We ran optB88-vdW//rev-vdW-DF2 on the reaction (CH3)2NNH2* → N(CH3)2* + NH2* on Mo(110) precovered with 2.3 (Cp) per nm² (1.75 nm² cell) (remark: the same calculation in rev-vdW-DF2 missed its lab check on clean surfaces' barriers; the clean surface's cell may differ in width) and found that its transition-state destabilisation relative to the clean surface, both energies referenced to the gas (positive = less stable) is 0.48 eV.
We ran r2SCAN+rVV10 on a shorted capacitor of wurtzite Ga0.67Sc0.33N (0001) between Zr(0001) electrodes (8 cation planes thick, ordered alloy with zigzag chains of the rarer cation, hcp Zr strained to fit the film, single domain, at the interface that the polarization points away from) (remark: not checked against measurements; an interface reacted) and found that its net Bader charge on the half of the electrode adjacent to the interface is 19.11 e/nm² and its mean QTAIM charge of the outermost N atoms in the film is -1.88 e.
We ran LC-ωPBE-D3(BJ)/SMD//B3LYP-D4 on the aqueous cleavage of the Si-N bond of Si(NHSiH3)2(NH2)-NHSiH3 (a cluster model of silicon nitride) by HF (3 further explicit waters, etchant at 1 mol/L, associative path) (remark: this method missed its lab check; probably overstates the barrier, as another protonated group would leave first; ωB97M-V's Si-N barriers are far below those from measured etch rates) and found that its log10 of the per-bond transition state theory rate in s⁻¹ at 25 °C in 1 M etchant is 0.7.
When GaAs (F-43m) at 6.25% Hg occupancy of the Ga site (1.4×10²¹ Hg atoms per cm³) (without spin-orbit coupling, periodic arrangement of neutral dopant atoms, undoped bulk r2SCAN cell dimensions) is calculated with DFT-r2SCAN (remark: not checked against measurements), the L-valley energy relative to the conduction band minimum in the undoped host is 0.411 eV and the conduction valley shift (E_L − E_c)_doped − (E_L − E_c)_undoped is 0.021 eV.